First-principles data

[hybrid DFT (HSE06)] CuFeSb [R3m], (11-20) surface, 6.1 Å film (remark: doubtful: the cells may differ in a second way, such as a distortion that only some of them made, so their differences needn't come from the stated change): work function = 4.7 eV
[hybrid DFT (HSE06)] GeSi₂(1 0 1) [I4₁/amd], 15.2 Å layer with hydrogen surface passivation: theoretical band gap = 1.4 eV
[r2SCAN+rVV10] TiSnPt₂Se₈ [P1̄], Nb dopant on a Pt site (Nb_Pt), 1 out of 4: density of states within about 0.4 eV of the Fermi level = 0.212 states/eV per atom
[AM05] RbMg₄Bi₃ [P4/mmm], Sr dopant on a Rb site (Sr_Rb), 1 out of 4: theoretical gap between filled and empty levels = 0.000 eV